Computed values

Formula, Case, Functional, Remark, Result
hydroxylated α-Al2O3(0001) with 15.3 bridging OH per nm², "reaction O-H* + BEt3 → O-BEt2* + C2H6 (first ligand exchange), lateral cell size 1.37 nm²", RPBE//r2SCAN+rVV10, not checked against measurements, pre-reaction adsorption energy (negative = energetically favorable) 0.42 eV; ΔE from infinitely separated reactants to infinitely separated products for the best of the sites tested -0.52 eV
β-ZrF4(100) plus one ZrF4 formula unit, "ligand transfer F* + Si(CH3)4 → CH3* + SiF(CH3)3, which hands CH3 to the added Zr atom (originally bonded to 6 F), A = 1.54 nm² per surface cell", rev-vdW-DF2//r2SCAN+rVV10, not checked against measurements, "adsorption energy of the reactant in the initial state, negative when bound -0.29 eV; ΔE_rxn (separated reactants → separated products) 0.83 eV; reaction energy before product desorption, relative to the separated reactants 0.06 eV; E_des of the gaseous product 0.77 eV"
(100) surface of Si0.5Ge0.5 in the 2×1 reconstruction with one Cl at each end of every dimer, "etch step (*Ge)2GeCl2 + HCl(g) → (*Ge)GeCl3 + *GeH (HCl breaking the Ge-Ge back bond; once the site has reacted with 1 HCl), 1.22 nm² surface cell, reaction at Ge breaking its 2.46 Å bond, initial-state bond distances 2.17 Å (Cl), 2.18 Å (Cl), 2.45 Å (Ge) and 2.46 Å (Ge)", rev-vdW-DF2//r2SCAN+rVV10, not checked against measurements; includes the strain of a crowded layer; one random arrangement of the alloy, energy of adsorption before reaction (negative = favourable) -0.19 eV; product energy relative to the separated reactants -0.19 eV
β-Si3N4(0001) surface with 6.0 NH2/nm² and 6.0 NH/nm², "reaction Hf-N-H* + TiCl4 → Hf-N-TiCl3* + HCl (next cycle's ligand exchange; following N-H* + HfCl4 → N-HfCl3* + HCl and then N-HfCl3* + NH3 → N-HfCl2(NH2)* + HCl and then N-HfCl2(NH2)* + NH3 → N-HfCl(NH2)2* + HCl and then N-HfCl(NH2)2* + NH3 → N-Hf(NH2)3* + HCl; the grafted Hf is bonded to one N and two NH2 of the surface), lateral cell area of 1.50 nm²", HSE06-D3(BJ)//r2SCAN+rVV10, not checked against measurements, "ΔE_ads before reaction (negative if bound) -2.31 eV; ΔE_rxn from the separated reactants to the separated products -1.13 eV; E_rxn at the most stable site found (separated products vs. separated reactants) -1.26 eV; reaction energy ΔE, separated reactants → adsorbed products (before desorption) -2.33 eV; product desorption energy 1.21 eV"
clean Ge(001)-(2×1), "reaction SnCl2(g) → SnCl2* (addition to dangling bonds; the Sn atom bridges the two sites) at the two atoms of one dimer (bare Ge and bare Ge), lateral cell area of 2.56 nm²", r2SCAN+rVV10, not checked against measurements; one of the step's bonds has already formed, ΔE_ads before reaction (negative if bound) -0.97 eV
otherwise bare GaN(11-20) surface, "reaction N2H4(g) + Cl* → N2H3* + HCl(g) (exchange with a surface group; the molecule's H atom bonds to the surface group's Cl atom, and the rest of the molecule stays on the surface) at a surface Ga atom, an adjacent N capped with H, A_cell = 1.14 nm²", rev-vdW-DF2//r2SCAN+rVV10, not checked against measurements, pre-reaction adsorption energy (negative = energetically favorable) -1.97 eV; ΔE_rxn (separated reactants → separated products) 0.27 eV
(111)-oriented bixbyite In2O3 with a clean surface, "ligand transfer O* + TaF5 → O-TaF4* + F*, which hands F to a top In atom (originally bonded to 5 O), A = 1.78 nm² per surface cell", rev-vdW-DF2//r2SCAN+rVV10, not checked against measurements, "adsorption energy of the reactant in the initial state, negative when bound -2.22 eV"
"SiO2(101) (α-cristobalite, 4.9 single silanols/nm²)", "reaction O-SiMe(NMe2)2* + H2O → O-SiMe(NMe2)(OH)* + HNMe2 (co-reactant's ligand exchange; following O-H* + SiMe(NMe2)3 → O-SiMe(NMe2)2* + HNMe2; the grafted Si is bonded to one O of the surface), lateral cell size 1.63 nm²", HSE06-D3(BJ)//r2SCAN+rVV10, not checked against measurements, pre-reaction adsorption energy (negative = energetically favorable) -0.74 eV; ΔE_rxn (separated reactants → separated products) -0.16 eV; ΔE from infinitely separated reactants to infinitely separated products for the best of the sites tested -0.57 eV
clean GaAs(111)B-2×2, "reaction PH2C(CH3)3(g) → PHC(CH3)3* + H* (dissociative adsorption) at two atoms of one trimer (bare As and bare As), 1.66 nm² cell", HSE06-D3(BJ)//r2SCAN+rVV10, not checked against measurements, ΔE_ads before reaction (negative if bound) -0.62 eV; reaction energy from separated reactants to product -0.25 eV
clean AlSb (110), "reaction PH2C(CH3)3(g) → PHC(CH3)3* + H* (dissociative adsorption; PHC(CH3)3 goes to the Al atom and H to the Sb atom) at two bonded surface atoms (bare Al and bare Sb), lateral cell area of 1.61 nm²", HSE06-D3(BJ)//r2SCAN+rVV10, not checked against measurements, ΔE_ads before reaction (negative if bound) -1.61 eV; reaction energy from separated reactants to product -0.63 eV
clean In0.5Ga0.5As (110), "reaction Ga(CH3)3(g) → Ga(CH3)2* + CH3* (dissociative adsorption; Ga(CH3)2 goes to the As atom and CH3 to the Ga atom) at two bonded surface atoms (bare Ga and bare As), lateral cell area of 1.46 nm²", RPBE//r2SCAN+rVV10, not checked against measurements; one random arrangement of the alloy, ΔE_ads before reaction (negative if bound) 0.20 eV; reaction energy from separated reactants to product -0.04 eV
β2(2×4) reconstruction of otherwise bare InAs(001), "reaction H2(g) + Cl* → H* + HCl(g) (exchange with a surface group; the molecule's H atom bonds to the surface group's Cl atom, and the rest of the molecule stays on the surface) at a surface In atom at the trench's edge, H adsorbed on a neighbouring As atom, 2.96 nm² slab cell", HSE06-D3(BJ)//r2SCAN+rVV10, not checked against measurements, "ΔE_ads before reaction (negative if bound) -0.10 eV; ΔE_rxn from the separated reactants to the separated products 1.21 eV; reaction energy ΔE, separated reactants → adsorbed products (before desorption) 0.86 eV; product desorption energy 0.35 eV"
H-covered InN(0001)-2×2 with N adatoms, "reaction CH3(g) + H* → CH4(g) (abstraction by a radical) at a surface N adatom, 1.30 nm² cell", RPBE//r2SCAN+rVV10, not checked against measurements; an electron probably moves on adsorption; the surface has already gained unpaired spins, ΔE_ads before reaction (negative if bound) -0.47 eV
hydroxylated wurtzite ZnO(0001) with 5.6 bridging OH/nm², "reaction O-GaCl2* + H2O → O-GaCl(OH)* + HCl (co-reactant's ligand exchange; following O-H* + GaCl3 → O-GaCl2* + HCl; the grafted Ga is bonded to one O and one OH of the surface), lateral cell area of 1.08 nm²", RPBE//r2SCAN+rVV10, not checked against measurements; the polar slab has an unscreened field; the reference surface relaxed to a lower form, ΔE_ads before reaction (negative if bound) -0.65 eV; ΔE_rxn from the separated reactants to the separated products 2.35 eV; E_rxn at the most stable site found (separated products vs. separated reactants) 0.51 eV
clean tantalum (110) surface, "reaction BCl3 → BCl2* + Cl* (dissociative adsorption), lateral cell area of 1.23 nm²", RPBE//r2SCAN+rVV10, not checked against measurements, "ΔE_ads before reaction (negative if bound) -1.15 eV; reaction energy from separated reactants to product -2.28 eV; reaction energy for the lowest-energy site found, from separated reactants to product -2.38 eV"
β-PbF2 (111) surface, "ligand transfer F* + SiHCl(CH3)2 → Cl* + SiHF(CH3)2, which hands Cl to a top Pb atom (originally bonded to 7 F), A = 1.35 nm² per surface cell", r2SCAN+rVV10, not checked against measurements, "adsorption energy of the reactant in the initial state, negative when bound -0.48 eV"